DFT results

r2SCAN meta-GGA run on Y atom inserted into amorphous SiO₂, net charge +3, mean of per-cell minimum-energy sites (remark: a learned potential made the glass) finished: Bader charge of Y = 2.37 e, net spin moment = 0 μB
B2GP-PLYP-D3(BJ)//ωB97X-D3(BJ) run on loss of Br⁻ from NbBr₅ on gas-phase electron attachment to leave neutral NbBr₄ (remark: not checked against measurements) finished: thermochemical threshold at 0 K = -0.84 eV
PBEsol on HSE06 geometries run on 4H-silicon carbide (space group P6₃mc), (v_C–P_Si) defect complex, 4H polytype, charge +2, spin 1/2, on the quasi-cubic site of C and the quasi-cubic site of Si, about C3v symmetry, nucleus: Si with 4 C at 1.87 to 1.93 Å, 3.05 Å from the atom with the most spin, mean of 3 alike finished: Voronoi spin population of the atom = 0.020 electrons
ωB97M-V//r2SCAN+rVV10 run on HNEtMe adsorbed on amorphous Al2O3 with 7.2 OH per nm², adsorbed as the whole molecule, 0.90 per square nanometre (remark: not checked against measurements; one small patch, and a learned potential made the glass; the surface is metastable, as it has a lower form) finished: electronic adsorption energy ΔE_ads, exothermic negative = -1.55 eV
r2SCAN+rVV10 on rescaled r2SCAN geometries run on copper (Cu) (space group Fm3̄m), Fᵢ, F₂ partial pressure of 1 bar, provided no compound precipitates (remark: not checked against measurements) finished: log10 of the equilibrium concentration of dissolved F in atoms per host atom at 100 °C = -7.7, log10 of the equilibrium concentration of dissolved F in atoms per host atom at 400 °C = -6.0, log10 of the equilibrium concentration of dissolved F in atoms per host atom at 800 °C = -5.2
r2SCAN+rVV10 run on monoclinic (P21/c) ZrO2, clamped to the polar phase's (011) plane at -1% biaxial strain, in its own lowest orientation (remark: not checked against measurements) finished: mean static dielectric constant at fixed strain = 23.0, static permittivity normal to the film (at fixed strain, with its long axis at about 45° to the film's normal, its twofold axis in the film's plane and the normal within its acute angle) = 20.2, mean high-frequency relative permittivity = 4.87, minimum principal value of the static relative permittivity tensor at fixed strain = 17.1, intermediate principal low-frequency dielectric constant at constant strain, ionic plus electronic = 24.2, maximum principal static dielectric constant, strain-clamped = 27.6
RPBE//rev-vdW-DF2 run on Ni(111) slab with adsorbed atomic B (remark: the same calculation in rev-vdW-DF2 missed its lab check) finished: energy of formation from BH₃(g) and H₂(g) = -0.24 eV
r2SCAN+rVV10 run on Si₂₂C₂₂O₃₃H₆₆ model of organosilicate glass (SiCOH) with a methyl-to-silicon ratio of 1, one H2 molecule, at the saddle point for passage through one cell's bottleneck, whose centre lies 1.32 Å from the closest atom of the undistorted glass network, closest approach 2.02 Å between H and H (remark: the glass is a bond-switching model) finished: overall charge on the molecule by Bader partitioning = 0.00 e, molecular bond distance d_mol = 0.742 Å, maximum displacement d_max of any glass atom = 1.27 Å, glass-network distortion energy ΔE_dist = 0.22 eV
r2SCAN + T-matrix and Boltzmann transport run on rocksalt magnesia, B_Mg, charge state 0, 1 unpaired spin, B displaced from the lattice site (remark: this method missed its lab check; leaves out scattering by the defect's spin or reorientation) finished: κ_lat(300 K) at a defect concentration of 1×10¹⁷ cm⁻³ = 53.8 W m⁻¹ K⁻¹, κph (T = 300 K, n_def = 1 × 10¹⁸ cm⁻³) = 53.5 W m⁻¹ K⁻¹, lattice heat conductivity for 1 × 10¹⁹ defects per cubic centimeter at 300 K = 51.6 W m⁻¹ K⁻¹, lattice thermal conductivity at 300 K for a defect concentration of 1 × 10²⁰ cm⁻³ = 40.3 W m⁻¹ K⁻¹, κph (T = 300 K, n_def = 1 × 10²¹ cm⁻³) = 21.2 W m⁻¹ K⁻¹
RPBE//r2SCAN+rVV10 run on α-cristobalite SiO2(101) with 4.9 single silanols per nm², reaction O-SiMe3* + NH3 → O-H* + SiMe3(NH2) (inhibitor's displacement; following O-H* + SiMe3(NMe2) → O-SiMe3* + HNMe2; the grafted Si is bonded to one O of the surface), 1.63 nm² cell (remark: not checked against measurements) finished: adsorption energy prior to reaction, negative for binding = -0.33 eV, E(separated products) − E(separated reactants) = 0.55 eV, product-complex energy relative to the separated reactants (products adsorbed, not yet desorbed) = 0.42 eV, ΔE_des of the gaseous product = 0.13 eV
DFT (PBEsol) run on BaPtIn₂ (space group Cmcm), r2SCAN-optimized geometry with lattice parameters a < c < b finished: Sharvin conductance per unit area through the (111) plane = 0.351 ×10¹⁵ S/m²
harmonic transition-state theory on r2SCAN+rVV10//rev-vdW-DF2 run on elementary step *RhF6 + *SiI3 → *RhF5 + *SiFI3 on the Si-terminated RhSi(011) surface (MnP structure, b < a < c) (remark: the same calculation in rev-vdW-DF2 missed its lab check on barriers; only an estimate, as no saddle converged; a reactant or product has no intact minimum; further bonds break past the saddle) finished: log10 of the reverse rate constant in s⁻¹ at 300 °C, per site at unit coverages = -3.9
r2SCAN-D4//ωB97X-D3(BJ) run on PtBr(g) + e⁻ → Pt(g) + Br⁻(g) (remark: not checked against measurements; a ground state's spin is unsure) finished: thermochemical threshold at 0 K = -0.34 eV
r2SCAN+rVV10 run on glassy Zr₂Al₂O₇, reaction Al-O + HF → Al-F + H-O of one molecule with one Al-O bond, at one 2 Å bond picked as typical, with the attacked Al bonded to 6 O, and the leaving O to 2 Al and 1 Zr at angles of 98° and 126° to the bond, in the product (remark: a learned potential made the glass; other bonds change too; the molecule falls apart with no barrier) finished: net atomic charge on the attacked Al (Bader) = 2.52 e, atoms-in-molecules (AIM) net charge of the leaving oxygen = -1.44 e, Bader charge of the fluorine from the molecule = -0.85 e, q_Bader(transferred H) = 0.62 e
r2SCAN with semicore states run on a-InGaZnO (In:Ga:Zn = 5:1:3), O atom (bonded to 2 In, 1 Ga and 1 Zn at 1.86 to 2.26 Å), undefected host, quenched structure no. 1 (remark: such values missed their lab check; a learned potential made the glass) finished: C_Q(¹⁷O) = 2.75 MHz
ωB97M-V without VV10//ωB97X-D3(BJ) run on gaseous Si(OMe)3(OiPr), name: isopropoxytrimethoxysilane (remark: not checked against measurements) finished: mean electronic polarisability at zero frequency = 16.8 Å3
PBE0-D3(BJ) run on gas-phase reaction Pt(CO)3(NMe3) → Pt(CO)2(NMe3) + CO (remark: not checked against measurements) finished: bond strength as the dissociation enthalpy at T = 298 K = 77.5 kJ/mol, reaction entropy ΔSr (298 K, 1 bar) = 161 J/(mol K)
r2SCAN meta-GGA run on t-ZrO₂:Ca (P42/nmc) with 9.38% Ca on the cation sublattice and 4.69% charge-compensating V_O on the O sublattice, zero pressure, one Zr₂₉Ca₃O₆₁ SQS (remark: the same calculation in r2SCAN+rVV10 missed its lab check; the tetragonal cell is distorted, and is tetragonal only on average) finished: mean static dielectric constant at fixed strain = 37.6, minimum principal value of the static relative permittivity tensor at fixed strain = 27.6, intermediate principal low-frequency dielectric constant at constant strain, ionic plus electronic = 37.7, maximum principal static dielectric constant, strain-clamped = 47.7
r2SCAN meta-GGA run on O at the Σ11 (113)[11̄0] symmetric tilt grain boundary of fcc Al, 1 solute atom per 0.93 nm² (remark: only its sign was checked against measurements) finished: change in ideal work of separation per segregant atom, Rice-Wang thermodynamic model, segregant at its most favourable site on either fracture surface (negative if embrittling) = -0.45 eV, solute-induced change in work of separation, with the solute at its most stable site on either fracture surface = -0.08 J m⁻²
a collision-limit estimate on ωB97M(2)//PBE0-D3(BJ) run on the gas-phase reaction AlCl2(OPh) → AlCl2 + OPh (remark: not checked against measurements) finished: maximum possible log10 k∞ at 200 °C, k∞ in s⁻¹ = -25.6, maximum possible log10 k∞ at 300 °C, k∞ in s⁻¹ = -17.8, maximum possible log10 k∞ at 400 °C, k∞ in s⁻¹ = -12.3
r2SCAN-D4//ωB97X-D3(BJ) run on gas-phase dissociative ionization e⁻ + Mo(PhEt)(CO) → Mo(CO) + PhEt⁺ + 2 e⁻, PhEt: ethylbenzene (remark: not checked against measurements; the double hybrid and the other functionals disagree) finished: thermochemical threshold at 0 K = 11.00 eV
r2SCAN with semicore states run on a-InZnO (In:Zn = 1:1), Zn atom (bonded to 4 O at 1.98 to 2.00 Å), undefected host, quenched structure no. 2 (remark: such values missed their lab check; a learned potential made the glass) finished: C_Q(⁶⁷Zn) = -9.2 MHz
DD-PBE0 run on O interstitial in an amorphous In-Ga mixed oxide (In:Ga = 1:2 by moles of metal), site relaxing to an O–O peroxide dimer in the 0 charge state, with neighbors Ga at 1.93 Å and In at 2.58 Å on one end, two In at 2.09 and 2.22 Å on the other (remark: a learned potential made the glass; not checked against measurements, and a related check on crystals missed; a single hole may be bound too weakly; one site in one model) finished: effective correlation energy U = -1.07 eV
ωB97M-V//ωB97X-D3(BJ) run on vapor-phase ligand metathesis of NbF₅ with Si₂H₆ giving NbHF₄ and SiH₃SiH₂F finished: Eckart-barrier tunneling enhancement factor at the highest saddle point at 100 °C = 1.1, Eckart-barrier tunneling enhancement factor at the highest saddle point at 200 °C = 1, Eckart-barrier tunneling enhancement factor at the highest saddle point at 300 °C = 1, Eckart-barrier tunneling enhancement factor at the highest saddle point at 400 °C = 1
harmonic transition-state theory on optB88-vdW//rev-vdW-DF2 run on Al(CH₃)I(a) → Al(CH₃)(a) + I(a) on the Al-terminated (001) face of θ-CuAl₂ (remark: the same calculation in rev-vdW-DF2 missed its lab check on barriers) finished: lg(k_fwd/s⁻¹) at 200 °C = 9.7, lg(k_fwd/s⁻¹) at 300 °C = 10.3, lg(k_fwd/s⁻¹) at 400 °C = 10.7, log10 of the reverse rate constant in s⁻¹ at 300 °C, per site at unit coverages = 12.4
CCSD(T)//ωB97X-D3(BJ) run on F-atom loss on electron ionization of gaseous C₃F₆ (products: CF₂CFCF₂⁺ + F + 2 e⁻), parent molecule: hexafluoropropene finished: thermochemical threshold at 0 K = 12.96 eV
harmonic transition-state theory on rev-vdW-DF2 run on formation of AlF₂* and N(CH₃)₂* from Al(N(CH₃)₂)F₂* on the Al-terminated γ-TiAl(110) slab (remark: this method missed its lab check on barriers) finished: lg(k_fwd/s⁻¹) at 200 °C = 3.3, lg(k_fwd/s⁻¹) at 300 °C = 5.1, lg(k_fwd/s⁻¹) at 400 °C = 6.3, log10 of the reverse rate constant in s⁻¹ at 300 °C, per site at unit coverages = 8.8, log10 of the probability of reaction per surface impingement from the gas at 300 °C = 0.0
r2SCAN meta-GGA run on hafnium mononitride (HfN) (space group Fm3̄m), vacancy-mediated Ta diffusion, occupying the Hf lattice site, associated with a missing Hf atom (remark: not checked against measurements) finished: impurity–vacancy binding energy (positive if attractive) = 0.09 eV
r2SCAN+rVV10 on r2SCAN geometries run on IrAl (space group Pm-3m), cleavage on the (100) plane, with a stepped cut in a cell of 4.23 × 4.23 Å (remark: not checked against measurements) finished: ideal work of separation to form two relaxed surfaces in the most favorable configuration found with r2SCAN = 5.52 J m⁻²
r2SCAN meta-GGA run on Zn_Hf point defect close to the interface of amorphous HfO₂ on amorphous In₃GaZn₂O₈, a-HfO₂ side, 5.8 Å from interface 2, site with 6 O nearest neighbors (remark: one site in one model; a metastable level in HSE06; the same calculation in HSE06 missed its lab check) finished: defect level (0/-1) above EV of a-In₃GaZn₂O₈ = 0.34 eV, defect level (-1/-2) above EV of a-In₃GaZn₂O₈ = 0.44 eV
transition-state theory on HSE06-D3(BJ)//r2SCAN+rVV10 run on amorphous TiO₂ with 4.1 OH/nm², reaction [C4H12NSi]* + Ru(tmm)(CO)3 → [C4H12NSi]Ru(tmm)(CO)2* + CO (Ru(tmm)(CO)3 = tricarbonyl(trimethylenemethane)ruthenium) at a full inhibitor layer of bis(dimethylamino)dimethylsilane (bound by SiMe2(NMe2)2 + H* → SiC4H12N* + C2H7N; 2.0 per nm²), supercell area 1.46 nm², p_gas = 10 Pa (remark: not checked against measurements; an unconfirmed saddle; one patch of a glass that a learned potential made; with estimated vibrations) finished: log10[k(250 °C)/s⁻¹] for the adsorbed precursor state reacting = -6.2
a collision-limit estimate on r2SCAN-D4//PBE0-D3(BJ) run on gas-phase reaction GaMe2(OEt) → GaMe(OEt) + Me (remark: not checked against measurements) finished: maximum possible log10 k∞ at 200 °C, k∞ in s⁻¹ = -13.2, maximum possible log10 k∞ at 300 °C, k∞ in s⁻¹ = -7.6, maximum possible log10 k∞ at 400 °C, k∞ in s⁻¹ = -3.7